At the DFT-LDA level, a beta-Sn(100) slab (I4$_1$/amd) (5.9 Å thick film) (remark: doubtful: it includes the strain energy of another functional's geometry) shows a surface energy γ of 0.45 J/m². Experiment gives Sn (I41/amd) a mean surface energy of 0.685 J/m² (at the melting point).
At the PET-OMat-S (machine-learned potential) level, a monoclinic Mn$_2$Au$_5$(100) slab (C2/m) (4.5 Å thick film) shows a surface energy γ of 1.12 J/m².
According to GGA-PBEsol, a trigonal AgInSn(11-20) slab (P3m1) (6.8 Å thick film) (remark: doubtful: it includes the strain energy of another functional's geometry) has a surface energy γ of 0.45 J/m².
According to r²SCAN, an orthorhombic SiCO$_4$(110) slab (C222$_1$) (9.0 Å thick film) (remark: doubtful: it includes the strain energy of another functional's geometry) has a surface energy γ of 0.00 J/m².
According to GGA-PBE, a L1₀-ordered AgAu(110) slab (10.3 Å thick film) has a surface energy γ of 0.88 J/m².
At the GGA-PBEsol level, an orthorhombic ordered Sn$_{0.5}$Si$_{0.5}$O$_2$(010) slab (P2$_1$2$_1$2) (4.9 Å thick film) shows a surface energy γ of 0.84 J/m².
According to r²SCAN, a hexagonal TiCo$_6$Ge$_6$(10-11) slab (P6/mmm) (11.4 Å thick film) (remark: doubtful: it includes the strain energy of another functional's geometry) has a surface energy γ of 1.71 J/m².
According to r²SCAN, the (100) surface of Pd4S (P-421c) (5.1 Å film) has a surface energy γ of 1.07 J/m².
According to GGA-PBE, the (100) surface of Ti5C2N3 (C2/m) (4.4 Å film) has a surface energy γ of 4.03 J/m².
At the r²SCAN level, the (010) surface of Nb4As3P (Cm) (5.1 Å film) shows a surface energy γ of 2.51 J/m².
At the DFT-LDA level, the (111) face of atokite (Pd$_3$Sn) (11.5 Å thick film) (remark: doubtful: it includes the strain energy of another functional's geometry) shows a surface energy γ of 1.56 J/m².
According to PET-MAD-S 1.6 (machine-learned potential), the (010) surface of InGa3AlAs5 (Imm2) (8.1 Å film) has a surface energy γ of 0.66 J/m².
At the DFT-LDA level, an orthorhombic Ru$_3$Pt(100) slab (Imm2) (8.1 Å thick film) (remark: doubtful: it includes the strain energy of another functional's geometry) shows a surface energy γ of 3.68 J/m².
At the GGA-PBEsol level, a trigonal MnFe$_2$Co(11-20) slab (P3m1) (3.7 Å thick film) (remark: doubtful: the cells may differ in a second way, such as a distortion that only some of them made, so their differences needn't come from the stated change) shows a surface energy γ of 3.73 J/m².
According to r²SCAN, a trigonal TaWMoP$_3$(11-20) slab (P3m1) (9.7 Å thick film) (remark: doubtful: it includes the strain energy of another functional's geometry) has a surface energy γ of 2.55 J/m².
According to GGA-PBE, a rhombohedral ordered AlP$_{0.5}$As$_{0.5}$(11-20) slab (R3m) (6.0 Å thick film) has a surface energy γ of 0.83 J/m².
At the WC level, a cubic CdS(110) slab (F-43m) (4.1 Å thick film) shows a surface energy γ of 0.41 J/m².
According to revPBE, the (11-20) face of nickeline (NiAs) (7.3 Å thick film) (remark: doubtful: it includes the strain energy of another functional's geometry) has a surface energy γ of 0.87 J/m².
According to PW91, a phenacite-type Ge$_3$N$_4$(0001) slab (7.7 Å thick film) (remark: doubtful: it includes the strain energy of another functional's geometry) has a surface energy γ of 1.90 J/m².
According to PW91, an orthorhombic In$_2$GaPAs$_2$(100) slab (Imm2) (6.3 Å thick film) (remark: doubtful: it includes the strain energy of another functional's geometry) has a surface energy γ of 0.55 J/m².
At the SevenNet-l3i5 (machine-learned potential) level, a trigonal ScAl$_3$O$_6$(10-10) slab (P-3m1) (5.4 Å thick film) shows a surface energy γ of 0.97 J/m².
At the GGA-PBE level, the (110) surface of MoReS2Te2 (Imm2) (15.1 Å film) (remark: doubtful: it includes the strain energy of another functional's geometry) shows a surface energy γ of 0.41 J/m².
According to GGA-PBEsol, an orthorhombic CrB(001) slab (5.8 Å thick film) has a surface energy γ of 4.31 J/m².
According to WC, an orthorhombic SrZrO$_3$(100) slab (Pnma) (8.7 Å thick film) (remark: doubtful: it includes the strain energy of another functional's geometry) has a surface energy γ of 1.23 J/m².